Computed values

According to HSE06@PBE, arsenic substituting for sulfur (As_S) in orthorhombic silicon(IV) sulfide (1 out of 24) has a computed electronic gap between occupied and empty levels of 1.690 eV, a total spin moment ms of the cell of 1 μB and a maximum site-projected spin moment of 0.279 μB. At the DFT (PBE) level, hafnium substituting for tungsten (Hf_W) in WTiSi2 in P-6m2 (1 out of 9) shows a DOS within ~0.4 eV of EF of 0.531 states/eV per atom.